{"compound": "hexagonal CaTa6Sn6", "space_group": "P6/mmm, hexagonal", "method": "r2SCAN", "mean imaginary dielectric constant ε₂ due to interband transitions at wavelengths of 800 to 2500 nm": 39}
{"compound": "orthorhombic TaNiRuPt", "space_group": "Pmmm, orthorhombic", "method": "r2SCAN", "mean imaginary dielectric constant ε₂ due to interband transitions at wavelengths of 800 to 2500 nm": 31}
{"compound": "orthorhombic Zr7As2P2", "space_group": "Imm2, orthorhombic", "method": "r2SCAN", "mean imaginary dielectric constant ε₂ due to interband transitions at wavelengths of 800 to 2500 nm": 36}
{"compound": "orthorhombic ZrIr6Al5", "space_group": "Cmmm, orthorhombic", "method": "r2SCAN", "mean imaginary dielectric constant ε₂ due to interband transitions at wavelengths of 800 to 2500 nm": 26}
{"compound": "Ag3Au7Sn2", "space_group": "P2/m", "method": "r2SCAN", "mean imaginary dielectric constant ε₂ due to interband transitions at wavelengths of 800 to 2500 nm": 44}
{"compound": "tetragonal Ti2RuPd", "space_group": "P4/mmm, tetragonal", "method": "r2SCAN", "mean imaginary dielectric constant ε₂ due to interband transitions at wavelengths of 800 to 2500 nm": 27}
{"compound": "monoclinic BaHfZnAs3", "space_group": "P21/m, monoclinic", "method": "r2SCAN+rVV10", "mean imaginary dielectric constant ε₂ due to interband transitions at wavelengths of 800 to 2500 nm": 14}
{"compound": "tetragonal ZrPdAl5", "space_group": "P4/mmm, tetragonal", "method": "r2SCAN", "mean imaginary dielectric constant ε₂ due to interband transitions at wavelengths of 800 to 2500 nm": 23}
{"compound": "monoclinic Ba2Zn2Ga3", "space_group": "C2/m, monoclinic", "method": "r2SCAN", "mean imaginary dielectric constant ε₂ due to interband transitions at wavelengths of 800 to 2500 nm": 26}
{"compound": "monoclinic Sc3Au2Ga4", "space_group": "C2/m, monoclinic", "method": "r2SCAN", "mean imaginary dielectric constant ε₂ due to interband transitions at wavelengths of 800 to 2500 nm": 33}
{"compound": "orthorhombic NiPt3", "space_group": "Pmmm, orthorhombic", "method": "r2SCAN", "mean imaginary dielectric constant ε₂ due to interband transitions at wavelengths of 800 to 2500 nm": 51}
{"compound": "tetragonal PrCu2Sn2", "space_group": "P4/nmm, tetragonal", "method": "r2SCAN", "mean imaginary dielectric constant ε₂ due to interband transitions at wavelengths of 800 to 2500 nm": 26}
{"compound": "monoclinic Pt8Cu2Sn", "space_group": "C2/m, monoclinic", "method": "r2SCAN", "mean imaginary dielectric constant ε₂ due to interband transitions at wavelengths of 800 to 2500 nm": 66}
{"compound": "cubic SrCa3Cu", "space_group": "Pm-3m, cubic", "method": "r2SCAN", "mean imaginary dielectric constant ε₂ due to interband transitions at wavelengths of 800 to 2500 nm": 28}
{"compound": "tetragonal NiPt2Cu", "space_group": "P4/mmm, tetragonal", "method": "r2SCAN", "mean imaginary dielectric constant ε₂ due to interband transitions at wavelengths of 800 to 2500 nm": 47}
{"compound": "monoclinic La2ZnSn2", "space_group": "C2/m, monoclinic", "method": "r2SCAN", "mean imaginary dielectric constant ε₂ due to interband transitions at wavelengths of 800 to 2500 nm": 26}
{"compound": "Hf2Sn", "space_group": "Cmmm", "method": "r2SCAN", "mean imaginary dielectric constant ε₂ due to interband transitions at wavelengths of 800 to 2500 nm": 40}
{"compound": "tetragonal Ir5ZnGa4", "space_group": "P4/mmm, tetragonal", "method": "r2SCAN", "mean imaginary dielectric constant ε₂ due to interband transitions at wavelengths of 800 to 2500 nm": 21}
{"compound": "Ta3Ru4Ge", "space_group": "Pmmm", "method": "r2SCAN", "mean imaginary dielectric constant ε₂ due to interband transitions at wavelengths of 800 to 2500 nm": 24}
{"compound": "HfPtGa", "space_group": "P-62c", "method": "r2SCAN", "mean imaginary dielectric constant ε₂ due to interband transitions at wavelengths of 800 to 2500 nm": 20}
{"compound": "Pt8Sn", "space_group": "I4/mmm", "method": "r2SCAN", "mean imaginary dielectric constant ε₂ due to interband transitions at wavelengths of 800 to 2500 nm": 48}
{"compound": "tetragonal Ca2Zn4GaAl3", "space_group": "P-4m2, tetragonal", "method": "r2SCAN", "mean imaginary dielectric constant ε₂ due to interband transitions at wavelengths of 800 to 2500 nm": 18}
{"compound": "orthorhombic Y3InSe2", "space_group": "Immm, orthorhombic", "method": "r2SCAN+rVV10", "mean imaginary dielectric constant ε₂ due to interband transitions at wavelengths of 800 to 2500 nm": 21}
{"compound": "orthorhombic LaRhAu", "space_group": "Pmma, orthorhombic", "method": "r2SCAN", "mean imaginary dielectric constant ε₂ due to interband transitions at wavelengths of 800 to 2500 nm": 20}